Compound	Symmetry	Functional	Density [g/cm³]	Energy above the convex hull of competing phases [meV per atom]	Cohesive energy per atom [eV per atom]	Total DOS at the Fermi energy [per eV per atom]
CsCuAu$_4$	Cmmm	DFT-r2SCAN	12.29	80	3.16	0.22